crystal & case & method & remark & chemical shift of the O K absorption edge onset vs. the same atom with the defect absent [eV] & shift of the intensity-weighted mean energy of the O K-edge absorption vs. the same atom with the defect absent [eV] \\
\hline
amorphous In-Ga-Zn oxide (In:Ga:Zn = 5:1:6) & O atom (neighbours In at 2.03 Å (which has 5 O), In at 2.08 Å (3 O), In at 2.09 Å (5 O); 2.55 Å from the defect) at an O vacancy (charge 0; the missing O was bonded to 3 In; nearest metals In at 1.5 Å, In at 2.2 Å, In at 2.6 Å, In at 3.5 Å and Zn at 3.5 Å) & r2SCAN with half a core hole & such values missed their lab check; a learned potential made the glass; includes a lasting rearrangement of the glass & -0.59 & 0.06 \\
a-InGaZnO4 at a low density of 4.75 g/cm³ & O atom (neighbours In at 2.09 Å (which has 5 O), In at 2.12 Å (5 O), In at 2.15 Å (4 O); 2.46 Å from the defect) at an O vacancy (charge 0; the missing O was bonded to 3 In; nearest metals In at 1.7 Å, In at 1.9 Å, In at 2.0 Å, Zn at 3.1 Å and Zn at 3.4 Å) & r2SCAN with half a core hole & such values missed their lab check; a learned potential made the glass & -0.38 & -0.20 \\